Computed values

| formula | space group | theory | remark | formation energy [eV/atom] |
|---|---|---|---|---|
| Al$_{4}$C$_{2}$Si | R3m, #160 | r²SCAN+rVV10 | doubtful: it includes the strain energy of another functional's geometry | 0.16 |
| Ga$_{2}$SbAs | P3m1, #156 | PBEsol | - | -0.17 |
| FeMgO$_{2}$ | C2/m, #12 | PBE | not the ground state; doubtful: it includes the strain energy of another functional's geometry | -1.72 |
| MnPt$_{2}$Ni$_{9}$ | P4/mmm, #123 | PBEsol | - | -0.07 |
| VMoS2Se2 | P3m1 | PBE | doubtful: it includes the strain energy of another functional's geometry | -0.77 |
| Mn$_{2}$Ag$_{4}$GaSi | R$\bar{3}$m, #166 | PET-OMat-S (machine-learned potential) | - | 0.17 |
| Rb$_{2}$Au$_{2}$Ti$_{2}$PN$_{3}$ | Fmm2, #42 | PBEsol | - | -0.42 |
| Lu2NAs | P3m1 | PBE | doubtful: it includes the strain energy of another functional's geometry | -1.03 |